Q: What does LDA give for a two-dimensional crystal of SnMnSe₄ (C2/m, monoclinic) (2 layers)?
A: The WF is 5.77 eV.

Task: estimate the mBEEF result for a (101̄0)-oriented surface of hR24-WB₃ (7.5 Å film).
Answer: WF 5.60 eV